Simulation summary

## B2 CsBr, geometry optimized at the r²SCAN+rVV10 level
r2SCAN results
high-frequency dielectric constant ε_∞: 2.95
expt.: electronic permittivity = 2.8 (CsCl type, infrared reflectivity oscillator fit)

## tetragonal KN3
HSE06+D3 results
high-frequency dielectric constant ε_∞: 2.48
expt.: electronic permittivity = 2.3